| Crystal | Space group | Method | Result |
|---|---|---|---|
| tetragonal MnGaRhO6 | P4_2nm | r2SCAN+U | Mn 3d partial density of states at the Fermi level per eV per Mn atom 0.004; Ga 4s partial density of states at the Fermi level per eV per Ga atom 0.00; Ga 4p partial density of states at the Fermi level per eV per Ga atom 0.002; Rh 4d partial density of states at the Fermi level per eV per Rh atom 0.063; O 2p partial density of states at the Fermi level per eV per O atom 0.025 |
| cubic LaPdAu4 | F-43m | DFT-r2SCAN | La 5d partial density of states at the Fermi level per eV per La atom 1.28; La 4f partial density of states at the Fermi level per eV per La atom 0.095; Pd 4d partial density of states at the Fermi level per eV per Pd atom 0.14; Au 5d partial density of states at the Fermi level per eV per Au atom 0.15 |
| orthorhombic La2IrSi3 | Fmmm | DFT-r2SCAN | La 5d partial density of states at the Fermi level per eV per La atom 0.41; La 4f partial density of states at the Fermi level per eV per La atom 0.040; Ir 5d partial density of states at the Fermi level per eV per Ir atom 0.22; Si 3p partial density of states at the Fermi level per eV per Si atom 0.17 |
| tetragonal Mg3PdGa12 | P4/mmm | DFT-r2SCAN | Pd 4d partial density of states at the Fermi level per eV per Pd atom 0.29; Ga 4s partial density of states at the Fermi level per eV per Ga atom 0.14; Ga 4p partial density of states at the Fermi level per eV per Ga atom 0.30 |
| monoclinic Sr3Ir2As4 | C2/m | DFT-r2SCAN | Sr 4d partial density of states at the Fermi level per eV per Sr atom 0.20; Ir 5d partial density of states at the Fermi level per eV per Ir atom 0.55; As 4s partial density of states at the Fermi level per eV per As atom 0.018; As 4p partial density of states at the Fermi level per eV per As atom 0.37 |
| MgIn | C2/m | DFT-r2SCAN | In 5s partial density of states at the Fermi level per eV per In atom 0.11; In 5p partial density of states at the Fermi level per eV per In atom 0.45 |
| CaPt2As2 | P4/nmm | DFT-r2SCAN | Ca 3d partial density of states at the Fermi level per eV per Ca atom 0.33; Pt 5d partial density of states at the Fermi level per eV per Pt atom 0.45; As 4s partial density of states at the Fermi level per eV per As atom 0.071; As 4p partial density of states at the Fermi level per eV per As atom 0.48 |
| hexagonal PuGa3 | - | DFT-r2SCAN | Pu 6d partial density of states at the Fermi level per eV per Pu atom 0.34; Pu 5f partial density of states at the Fermi level per eV per Pu atom 1.65; Ga 4s partial density of states at the Fermi level per eV per Ga atom 0.032; Ga 4p partial density of states at the Fermi level per eV per Ga atom 0.19 |
| La2Ni5Ir5 | Pmmm | DFT-r2SCAN | La 5d partial density of states at the Fermi level per eV per La atom 0.18; La 4f partial density of states at the Fermi level per eV per La atom 0.070; Ni 3d partial density of states at the Fermi level per eV per Ni atom 0.80; Ir 5d partial density of states at the Fermi level per eV per Ir atom 0.86 |
| Zr2Fe3Al | R-3m | DFT-r2SCAN | Zr 4d partial density of states at the Fermi level per eV per Zr atom 0.99; Fe 3d partial density of states at the Fermi level per eV per Fe atom 0.57; Al 3p partial density of states at the Fermi level per eV per Al atom 0.30 |
| rhombohedral ZnCr3(SO4)6 | R3 | r2SCAN+U | Zn 3d partial density of states at the Fermi level per eV per Zn atom 0.092; Cr 3d partial density of states at the Fermi level per eV per Cr atom 0.79; S 3p partial density of states at the Fermi level per eV per S atom 0.004; O 2p partial density of states at the Fermi level per eV per O atom 0.17 |
| monoclinic MgZr5 | Cm | DFT-r2SCAN | Zr 4d partial density of states at the Fermi level per eV per Zr atom 0.95 |